DFT results

tetragonal LuP₂Ru₂ in I4/mmm, no. 139 by PBEsol+SOC => electronic DOS in a window of about ±0.2 eV centered on the Fermi energy 0.368 states/eV per atom
triclinic Br$_{5}$IInNa$_{2}$Y in P1, no. 1 by PET-MAD-S 1.6 (machine-learned potential) => mean atomic volume 34.6 A^3/atom
monoclinic Cl$_{4}$In$_{2}$NaTl in P2/m, no. 10 by evGW0@r²SCAN => calculated VBM–CBM gap 2.94 eV
MgCuIn in F-43m by RPA@r²SCAN => formation energy -0.06 eV/atom
rhombohedral BrCsIK in R3m, no. 160, under uniaxial strain of -1% in the [0001] direction by r²SCAN => mean atomic volume 46.5 A^3/atom
monoclinic Ge$_{4}$HfTa in C2/m, no. 12 by SG4 => electronic DOS in a window of about ±0.2 eV centered on the Fermi energy 0.443 states/eV per atom
Ru2CuAl in Pmmm by GGA-PBEsol => formation energy -0.04 eV/atom
trigonal CSn$_{11}$ in P3m1, no. 156 by GGA-PBEsol => K$_{0}$ 45 GPa
orthorhombic AuCu$_{4}$In$_{3}$ in Pmm2, no. 25 by r²SCAN => calculated VBM–CBM gap 0.00 eV
rhombohedral Si$_{3}$Sn in R$\bar{3}$m, no. 166, (0001)-plane biaxial strain: -3% by CHGNet 0.3.0 (machine-learned potential) => mean atomic volume 23.3 A^3/atom
Ta2WMo2 in I4mm by PET-OMat-S (machine-learned potential) => formation energy -0.17 eV/atom
NbSiC in P4/nmm by PET-MAD-S 1.6 (machine-learned potential) => min. optical phonon freq. at Γ (imag. as negative) 70.33 cm^-1
spinel GeNi$_{2}$O$_{4}$ by HSE => calculated VBM–CBM gap 3.78 eV
hexagonal SnTi$_{2}$ in P6$_{3}$/mmc, no. 194 by MS0 (remark: doubtful) => electronic DOS in a window of about ±0.2 eV centered on the Fermi energy 0.451 states/eV per atom
LiSrP in P-6m2, +1.2% biaxial strain in the (11-20) plane by HSE => min. optical phonon freq. at Γ (imag. as negative) 121.7 cm^-1
tetragonal AuBaZn$_{3}$ in I4mm, no. 107 by HSE (remark: doubtful: it relaxed to a cell whose proportions differ from the given one's by over 8%) => mean atomic volume 23.1 A^3/atom
ScRhGaAl4 in P4/mmm by PET-MAD-S 1.6 (machine-learned potential) => mean atomic volume 16.7 A^3/atom
orthorhombic MoN$_{3}$TiZr in Imm2, no. 44 by MACE-MPA-0 (machine-learned potential) => formation energy -1.25 eV/atom
tetragonal MgS$_{4}$SiTl$_{2}$ in I$\bar{4}$2m, no. 121 by HSE => calculated minimum direct band gap 1.584 eV
rhombohedral FeLiO$_{3}$ in R$\bar{3}$, no. 148 by r²SCAN => min. optical phonon freq. at Γ (imag. as negative) 203.4 cm^-1
CdMg3O4 in R-3m by HSE => mean atomic volume 10.2 A^3/atom
rhombohedral AuO$_{2}$Y in R$\bar{3}$m, no. 166 by GGA-PBEsol => hole effective mass m$_{h}$* harmonically averaged over directions 0.523 m0, G$_{H}$ 28.82 GPa, VRH-averaged elastic modulus E 80.33 GPa, c$_{11}$ 177.0 GPa, c$_{12}$ 68.26 GPa
hexagonal BMg$_{3}$N$_{3}$ in P6$_{3}$/m, no. 176 by r²SCAN => hole effective mass m$_{h}$* harmonically averaged over directions 1.912 m0, energy per atom referenced to the P63/mmc structure 23.88 meV/atom
orthorhombic AlN$_{4}$Sc$_{2}$Y in Cmmm, no. 65, (010)-plane biaxial strain: +1.2% by HSE => calculated VBM–CBM gap 1.26 eV